Calculated properties

formula; case; method; distance from the Ti solute to the nearest Ru atom [Å]; distance from the Ti solute to the nearest Al atom [Å]; net Bader charge of the Ti solute [e]; Voronoi volume of the Ti solute [Å3]
Ti substituting for Al at the Σ7 (321)[-111] symmetric tilt grain boundary in CsCl-type RuAl; most stable site, one solute atom per 1.00 nm²; r²SCAN; 2.53; 2.86; 1.49; 13.9